WLi4O4 (I4/m)
functional: CHGNet 0.3.0 (machine-learned potential)
polycrystalline shear modulus in the Voigt-Reuss-Hill approximation: 17.72 GPa
isotropic Young's modulus in the Voigt–Reuss–Hill (VRH) scheme: 46.82 GPa
elastic stiffness constant C11: 81.83 GPa
elastic stiffness constant C12: 38.89 GPa
elastic stiffness constant C13: 29.04 GPa
elastic stiffness constant C33: 50.79 GPa

Li3As (P63/mmc)
functional: vdW-DF2
softest optical mode frequency at q = 0 (negative if unstable): 79.69 cm^-1

Zn3Rb2GeAs4 (C222), +2% isotropic strain within the (001) plane
functional: DFT (PBEsol)
remark: doubtful
density of states N(E) averaged over approximately EF ± 0.2 eV: 0.118 states/eV per atom

TiMoRu2 (P4/mmm)
functional: DFT (PBE)
bulk modulus B: 245 GPa

LaF3 (Pnma), +1% uniaxial strain along [100], other dimensions held
functional: DFT (PBEsol)
remark: doubtful: the result may have an error that comes from the set-up or the analysis
directionally averaged hole effective mass (harmonic mean): 7.321 mₑ

ZrGeO4 (P21212)
functional: DFT (PBE)
mass density: 5.664 g/cm^3
mean nearest-neighbor separation: 1.937 angstrom
cell length a: 4.736 angstrom
lattice constant b: 5.080 angstrom
lattice parameter c: 5.553 angstrom
average distance from the Zr site to its 6 nearest neighbors: 2.108 angstrom

MoSeTe, 2D sheet
functional: DFT (PBE)
remark: doubtful
ionisation energy: 4.78 eV

Ga2InSb3 (I-4m2)
functional: DFT (PBEsol)
ΔHf: -0.09 eV atom⁻¹

cubic K2SiF6 (Fm-3m), -1.5% [111] uniaxial strain
functional: MACE-MPA-0 (machine-learned potential)
strain energy Es: 0.262 meV per atom
uniaxial stress σ (positive in tension): -0.348 GPa

LuLaRu6Si4 (P6/mmm), at 3 GPa
functional: DFT (PBEsol)
cell length a: 5.486 angstrom
lattice parameter c: 7.246 angstrom
mass density: 9.080 g/cm^3
mean nearest-neighbor separation: 2.525 angstrom

W3MoS3Se5 (P3m1), -1% uniaxial strain along [11-20]
functional: PBE+D3(BJ)
cell length a: 3.227 angstrom
lattice parameter c: 25.10 angstrom
mass density: 8.399 g/cm^3
mean nearest-neighbor separation: 2.467 angstrom
d_min(Se–first shell): 2.521 angstrom
longest Se bond length in the first coordination shell: 2.537 angstrom

cubic perovskite HgCsF3, -1.2% isotropic strain within the (001) plane
functional: DFT (PBE)
calculated band gap: 0.58 eV

MgBrI (P3m1), +0.8% [11-20] uniaxial strain
functional: PET-MAD-S 1.6+D3(BJ) (machine-learned potential)
volume: 30.2 Å3/atom

MnS (Cmc21), +1.5% uniaxial strain along [100]
functional: DFT (PBEsol)
longest S bond length in the first coordination shell: 2.337 angstrom
average transverse strain: -0.529 %

CuMgPI (P4/mmm)
functional: DFT (PBE)
mass density: 4.851 g/cm^3
mean nearest-neighbor separation: 2.741 angstrom
cell length a: 3.877 angstrom
lattice parameter c: 5.596 angstrom
average distance from the I site to its 6 nearest neighbors: 2.760 angstrom

NbCrO4 (Cmmm)
functional: DFT (PBEsol)
net spin moment: 0.50 Bohr magnetons per atom